[r2SCAN on HSE06 geometries] α-Al2O3 (R-3c), Ca on Al's site next to Si on Al's site, charge -1, spin 1/2, about C1 symmetry, nucleus: Ca with 6 O at 2.06 to 2.29 Å, part of the defect, 3.1 Å from the atom with the most spin (remark: this charge is never the stable one): quadrupole coupling eQVzz/h of ⁴³Ca = -4.30 MHz, net spin on the atom (in its Voronoi cell) = 0.000 electrons